When LuCr$_4$C$_4$ in I4/m, no. 87 is calculated with SevenNet-0 (machine-learned potential) (remark: without LO-TO splitting), the top zone-centre optical mode is 678 cm^-1.